Simulation summary

intermetallic La2Au6Ga3 (R-3c, rhombohedral) was studied in r²SCAN, where its gallium 4s occupation number per atom equals 1.2, its occupied Ga 4s band center relative to the Fermi level equals -7.08 eV, its gallium 4p occupation number per atom equals 2.5 and its occupied Ga 4p band center relative to the Fermi level equals -3.77 eV.

Within r²SCAN, intermetallic VCr2Mn (F-43m, cubic) is found to have a real permittivity ε′ at 633 nm of 14 and an imaginary permittivity ε″ at 633 nm of 27.

intermetallic MoPd9Zn2 (P4/mmm, tetragonal) was studied in r²SCAN, where its molybdenum 4d occupation number per atom equals 5.0, its occupied Mo 4d band center relative to the Fermi level equals -3.12 eV, its palladium 4d occupation number per atom equals 9.3, its occupied Pd 4d band center relative to the Fermi level equals -2.84 eV, its zinc 3d occupation number per atom equals 10 and its occupied Zn 3d band center relative to the Fermi level equals -6.86 eV.

Bi3WO7 (bismuth tungsten oxide) (C2, monoclinic) was studied in r2SCAN+U, where its electron effective mass equals 2.40 m0.

Within r2SCAN+SOC, K2Hf2S5 (potassium hafnium sulfide) (C2/c, monoclinic) is found to have a VB spin splitting of 0.00 meV, a valence-band spin-splitting strength α_v of 0.00 eV Å, a magnitude of the conduction-band spin splitting of 0.00 meV and a conduction band spin splitting parameter α_c of 0.00 eV Å.

Within r²SCAN, RhSbSe (Pmn2_1, orthorhombic) is found to have a DOS at E_F with SOC of 0.06 per eV per atom.

GaPTeSe3 (P1, triclinic) was studied in r2SCAN+rVV10, where its ΔE_f equals -0.27 eV/atom.

Within r²SCAN, intermetallic Ti4Zn5Ga2 (P2/m, monoclinic) is found to have a g(E_F) of 0.49 per eV per atom.

C15H15MnN4O5 (P-1, triclinic) was studied in r2SCAN+rVV10, where its VB1–VB2 splitting equals 0.00 eV.

TlS3Cl (P-1) was studied in r2SCAN+rVV10, where its atomic volume equals 26.2 Å3/atom.

Within r²SCAN, ScRu2Si (scandium ruthenium silicide) (Cmcm, orthorhombic) is found to have an average imaginary part of the interband relative permittivity (800–2500 nm) of 29.

Within r2SCAN+rVV10, RbAg3TiSe4 (rubidium silver titanium selenide) (P-43m, cubic) is found to have an electron effective mass of 0.60 m0.

La(CO3)(OH) (P212121) was studied in r²SCAN, where its shortest H–O bond length equals 0.97 Å, its shortest C–O bond length equals 1.28 Å and its shortest La–O bond length equals 2.41 Å.

ordered Li2Ge1.5Si0.5O5 (P1, triclinic) was studied in r²SCAN, where its density of states effective mass for electrons equals 0.57 m0, its CB effective density of states at 300 K equals 1.1e+19 per cm³, its energy separation between the two lowest conduction bands equals 1.98 eV, its effective hole mass equals 10 m0, its hole density-of-states effective mass equals 10 m0 and its N_v at 300 K equals 8e+20 per cm³.

intermetallic CaLa5In6 (Cmmm, orthorhombic) was studied in r²SCAN, where its imaginary part of the interband dielectric function at 3 eV equals 9.1 and its imaginary part of the interband dielectric function at 5 eV equals 4.8.

intermetallic MnZnSn4 (I4/mcm, tetragonal) was studied in r²SCAN, where its ħω_p equals 3.84 eV, its rms band velocity at the Fermi level equals 5.01 ×10⁵ m/s, its product of resistivity and mean free path equals 17.9 ×10⁻¹⁶ Ω m², its minimum plasma frequency equals 3.56 eV, its largest principal value of ω_p equals 4.35 eV and its ρλ product along the best axis equals 14.8 ×10⁻¹⁶ Ω m².

Within r²SCAN, Gd5Ru2 (C2/c) is found to have an avg. Bader vol. (Gd) of 23.6 Å^3 and an avg. Bader vol. (Ru) of 34.1 Å^3.

intermetallic FeIr2 (Cmcm, orthorhombic) was studied in r²SCAN, where its g(E_F) equals 0.86 per eV per atom.

Within HSE06, CuNi2(PO4)2 (P-1, triclinic) is found to have a computed E_gap of 3.90 eV.

Within r2SCAN+U, PbMoP2O8 (C2/c) is found to have a hydrostatic pressure coefficient of the energy gap of 6.9 meV/GPa, a computed ∂E_g/∂(ln V) of -0.52 eV, a computed volume deformation potential of the minimum direct band gap of -0.55 eV, a logarithmic derivative of the magnetic moment with respect to volume of 0.21 and a K of 74.7 GPa.

Within r2SCAN+rVV10, C14H10N2O (P-1, triclinic) is found to have a main component V_zz of the EFG tensor at O of -12.8 ×10²¹ V/m², an EFG asymmetry (O) of 0.71, a magnitude of C_Q(O) of 7.95 MHz and a highest nuclear quadrupole resonance frequency of oxygen of 2.21 MHz.

LaPdAuAl2 (P4/nmm) was studied in r²SCAN, where its ρλ product along the least favorable axis equals 41.2 ×10⁻¹⁶ Ω m².

MgCo3Al2 (P4/mmm) was studied in r²SCAN, where its magnitude of C_Q(Al) equals 0.648 MHz and its highest nuclear quadrupole resonance frequency of aluminum equals 0.194 MHz.

Co2P3O10 (P2_1/m, monoclinic) was studied in r2SCAN+U, where its atomic volume equals 11.4 Å3/atom.